DFT results

Crystal	Functional	Remark	dTS(ad–Cu), shortest, lowest-barrier hop [Å]	Height above the topmost atom of the clean surface at the saddle point of the lowest-barrier hop [Å]	Atoms-in-molecules (AIM) charge at the saddle point of the minimum-barrier hop [e]	Magnitude of the Hirshfeld atomic spin population N↑ − N↓ of the adatom at the easiest hop's saddle point [μB]
single Co adatom on Ir-substituted Cu(111) (Ir in 1/4 of the top layer)	r2SCAN+rVV10	the added element's arrangement is assumed	2.32	1.75	0.33	2.15